Mn2FeTe3 (R-3c), -1.5% biaxial strain in the (0001) plane by PBEsol => lattice constant a 6.998 Å, lattice constant c 15.74 Å, density 8.185 g/cm³, mean distance to the nearest neighbour 2.634 Å, shortest distance from Te to its first shell of neighbours 2.658 Å, longest distance from Te to its first shell of neighbours 2.708 Å